Fe2CoAu [P4/mmm], under biaxial strain of -4.5% in the (110) plane
functional: PBE
volume: 12.6 Å³ per atom

SrZrO3 [Pnma], -1.5% uniaxial strain along [010]
functional: HSEsol
calculated band gap: 5.35 eV

MnFeAgGe [F-43m]
functional: AM05
volume: 13.6 Å³ per atom

TiVSe2Te2, two-dimensional structure, under an in-plane biaxial strain of -2%
functional: PBE
net moment: 0.20 μB per atom

YbGeP2 [P3m1], P = 2 GPa
functional: PET-OMat-S (machine-learned potential)
volume: 24.4 Å³ per atom

LiPSe2 [Cc]
functional: PBE
density: 3.696 g/cm³
mean distance to the nearest neighbour: 2.399 Å
lattice constant a: 12.33 Å
lattice constant b: 5.569 Å
lattice constant c: 5.535 Å
β of the conventional cell: 112.2 °

IrBi3 [Im-3]
functional: PET-OMat-S (machine-learned potential)
shear modulus (Hill average): 37.24 GPa
Young's modulus (Hill average): 96.02 GPa
elastic constant C11: 144.5 GPa
elastic constant C12: 41.68 GPa
elastic constant C44: 29.94 GPa
Poisson's ratio (Hill average): 0.289

wurtzite MgTe, under biaxial strain of +0.5% in the (0001) plane
functional: PBE
remark: without LO-TO splitting
top optical phonon: 251 cm⁻¹

Nb3Ir [Pm-3n]
functional: PBEsol
remark: doubtful: the k-mesh, or the interpolation on it, may be too coarse
density of states within about 0.2 eV of the Fermi level: 0.654 states/eV per atom

NiAl5 [P4/mmm]
functional: MACE-MPA-0 (machine-learned potential)
remark: without LO-TO splitting
top optical phonon: 280 cm⁻¹

karelianite (V2O3), ε_[0001] = +2.4%, uniaxial
functional: HSE06
largest spin moment on one atom: 1.521 μB
measured: unstrained V2O3 (R-3c): ordered moment 1.2 μB (for V)

Co2AuIn2 [P3m1]
functional: PBEsol
volume: 16.5 Å³ per atom

MgHg2N2 [P-3m1]
functional: PBE
density of states within about 0.2 eV of the Fermi level: 0.471 states/eV per atom
shear modulus (Hill average): 32.13 GPa
Young's modulus (Hill average): 86.23 GPa
elastic constant C11: 134.4 GPa
elastic constant C12: 58.27 GPa
elastic constant C13: 74.21 GPa

CdZnO2 [Cm]
functional: CHGNet 0.3.0 (machine-learned potential)
volume: 14.6 Å³ per atom

MnSeO4 [Cmcm], nonmagnetic calculation
functional: r2SCAN
density: 4.793 g/cm³
mean distance to the nearest neighbour: 1.757 Å
measured: MnSeO4 (α, NiSO4 type, Cmcm): density 4.311 g/cm³ (X-ray density)

Mg6S4SeTe [P3m1]
functional: HSE06@PBE
calculated band gap: 1.98 eV

Sn2SSe [Pmn21]
functional: rev-vdW-DF2
density: 5.578 g/cm³
mean distance to the nearest neighbour: 2.716 Å
lattice constant a: 4.109 Å
lattice constant b: 11.46 Å
lattice constant c: 4.406 Å
mean distance from the Sn site to its 3 nearest neighbours: 2.746 Å

rutile (TiO2), applied [001]–[100] shear of +1.5%
functional: PBE
hole mass (harmonic mean over directions): 3.407 m_e
energy relative to the unstrained cell: 0.863 meV/atom
shear stress: 1.728 GPa
measured: unstrained TiO2 (anatase, I41/amd): hole mass 0.8 m_e

Pt4TiSi3 [Pm], under biaxial strain of -2.4% in the (010) plane
functional: PBE
calculated band gap: 0.00 eV

wurtzite CdSe, ε_[11-20] = -1.5%, uniaxial
functional: HSE06@PBE
calculated smallest direct gap: 1.483 eV
measured: unstrained CdSe (P63mc): band gap 1.7 eV (300 K)

ZrTe2O8, sheet
functional: PBEsol
energy of formation: -1.41 eV per atom

CoNi2RhAl4 [Pmmm]
functional: PBE
energy of formation: -0.73 eV per atom

MgHgSe2 [R3m], under biaxial strain of +1% in the (10-10) plane
functional: PBEsol
volume: 28.4 Å³ per atom

SrRuO3 [P4/mmm]
functional: PBE
energy of formation: -1.77 eV per atom

InGaTe2, two-dimensional structure
functional: PBE
lowest optical phonon at the zone centre (negative if imaginary): 37.00 cm⁻¹

CuIn [P4/mmm]
functional: PBE
volume: 17.9 Å³ per atom

Ta2VC3 [I4/mmm], +0.75% biaxial strain in the (001) plane
functional: r2SCAN
density of states within about 0.2 eV of the Fermi level: 0.395 states/eV per atom
energy relative to the unstrained cell: 2.968 meV/atom
mean in-plane stress, positive in tension: 5.819 GPa

Ba2OS [R-3m]
functional: LDA
volume: 25.1 Å³ per atom

Sn3S4Se2 [P-3m1]
functional: rVV10
energy of formation: -0.42 eV per atom

ZrNbCu2 [Pmma]
functional: PET-OMat-S (machine-learned potential)
energy of formation: 0.02 eV per atom

AgYSe2 [P3m1]
functional: PBE
remark: without LO-TO splitting
top optical phonon: 201 cm⁻¹

Zn4GeSiO8 [I-4], +1% uniaxial strain along [110]
functional: PBEsol+D3
calculated smallest direct gap: 2.295 eV